DFT results

DFT-r2SCAN predicts that Ru at the Σ9 (114)[1-10] symmetric tilt grain boundary in bcc Mo (substituting for Mo 1.9 Å from the boundary plane, one solute atom per 0.84 nm²) (remark: this method missed its lab check) has an E_seg relative to a substitutional site in bulk Mo (negative if bound) of -0.66 eV.